rhombohedral Na3CeBr6 (space group R3, no. 146) by r²SCAN+U → closest Ce–Br contact distance 2.92 Å, closest Na–Br contact distance 2.93 Å
tetragonal La2MgIr3Al4 (space group P-4m2, no. 115) by r²SCAN → mean Bader effective charge QB of La 1.53 e, mean Bader effective charge QB of Mg 1.49 e, mean Bader effective charge QB of Ir -3.29 e, mean Bader effective charge QB of Al 1.33 e
rhombohedral Au2Sb3 (space group R-3m, no. 166) by r²SCAN → volume-normalised absorption cross-section of a small spherical particle in water over 400–700 nm 5.5 μm²/μm³, volume-normalised absorption cross-section of a small spherical particle in water over 700–1350 nm 1.7 μm²/μm³
cubic SrIrSi (space group P213, no. 198) by r²SCAN (remark: metallic, and in good metals electrons carry most of the heat) → bulk modulus divided by modulus of rigidity 5.06, longitudinal acoustic velocity 3.93 km s⁻¹, transverse sound velocity 1.55 km s⁻¹, vm 1.76 km s⁻¹, Debye temperature TD 185 K, amorphous limit of the lattice thermal conductivity 0.49 W/(m·K)
orthorhombic BaPtCuAl5 (space group Imm2, no. 44) by r²SCAN → reflectivity at 450 nm 59 %, reflectivity at 550 nm 57 %, reflectivity at 633 nm 53 %, reflectivity at 650 nm 53 %
Co2IO6 (space group P2/m) by r²SCAN+U → heat of formation -0.81 eV atom⁻¹
triclinic ZrF4·3H2O (space group P-1, no. 2) by r²SCAN+rVV10 → closest O–H contact distance 0.97 Å, closest H–F contact distance 1.56 Å, closest Zr–F contact distance 2.01 Å
tetragonal La2Pt3CuGe4 (space group P-4m2, no. 115) by r²SCAN → ⟨V_Bader⟩(La) 21.1 Å3, ⟨V_Bader⟩(Pt) 23.2 Å3, ⟨V_Bader⟩(Cu) 14.9 Å3, ⟨V_Bader⟩(Ge) 16.4 Å3
LiTl4I5 (space group R-3m) by r²SCAN shifted to the HSE06 gap+SOC → static index of refraction (electronic only) 2.43, clamped-ion dielectric permittivity ε(∞) 5.91, n at 589 nm 2.70, static electronic birefringence 0.128, 589 nm birefringence 0.182, direct absorption onset at α = 1 μm⁻¹ 2.43 eV
monoclinic La2NIBr2 (space group C2/m, no. 12) by r²SCAN+rVV10 → electron effective mass me* along the b direction 1.2 m0, effective electron mass at 4° to the [10−1] direction 4.0 m0, effective electron mass at 20° to the [101] direction 7.3 m0
tetragonal ZrNi6Al (space group P4/mmm, no. 123) by r²SCAN → Al quadrupolar coupling constant CQ (absolute value) 0.921 MHz, highest nuclear quadrupole resonance frequency of aluminum 0.276 MHz
tetragonal V2CrNi (space group P4/mmm, no. 123) by r²SCAN → heat of formation -0.07 eV atom⁻¹
triclinic C32H28N6NiO4 (space group P-1, no. 2) by r²SCAN+rVV10 → occupation n_2p per N atom 3.1, band center ε_2p − E_VBM of occupied N states -5.82 eV, occupation n_1s per H atom 0.7, band center ε_1s − E_VBM of occupied H states -6.44 eV, occupation n_3d per Ni atom 8.3, band center ε_3d − E_VBM of occupied Ni states -1.98 eV
monoclinic Fe2VCl8 (space group C2/m, no. 12) by r²SCAN+U+rVV10 → distance to the convex hull 87 meV per atom, density ρ 2.71 g/cc
cubic CaYCu2 (space group Fm-3m, no. 225) by r²SCAN → mean Bader effective charge QB of Ca 1.27 e, mean Bader effective charge QB of Y 1.49 e, mean Bader effective charge QB of Cu -1.38 e
Mn5CuAl6 (space group Cmmm) by r²SCAN+SOC → spin magnetization 0.20 T
cubic Ta6IrSn (space group Pm-3, no. 200) by r²SCAN → calculated energy band gap 0.00 eV
hexagonal Lu5Sn3 (space group P63/mcm, no. 193) by r²SCAN → Im ε_inter at ħω = 0.5 eV 25, Im ε_inter at ħω = 0.75 eV 21, Im ε_inter at ħω = 1 eV 23, Im ε_inter at ħω = 1.25 eV 20, Im ε_inter at ħω = 1.5 eV 17, Im ε_inter at ħω = 2 eV 23
VPd2Au5 (space group Pbam) by r²SCAN → volume per atom 16.5 A^3/atom
monoclinic CuHgPuO5 (space group C2/c, no. 15) by r²SCAN → copper site moment -0.64 μB, plutonium site moment 1.82 μB
orthorhombic Ru3PtGa4 (space group Pmmm, no. 47) by r²SCAN → worst-axis ρ0λ 16.7 ×10⁻¹⁶ Ω m²
MgNiZn (space group Imma) by r²SCAN → occupation n_3d per Ni atom 9.1, normalized first moment of the occupied Ni 3d projected density of states about EF -1.67 eV, occupation n_3d per Zn atom 10, normalized first moment of the occupied Zn 3d projected density of states about EF -7.53 eV
tetragonal Ti2Pt2Cu (space group P4/mbm, no. 127) by r²SCAN → volume per atom 15.9 A^3/atom
cubic LaIrGe (space group P213, no. 198), 193Ir Mössbauer spectroscopy by r²SCAN → isomer shift (IS) at the Ir site relative to Ir metal 1.22 mm/s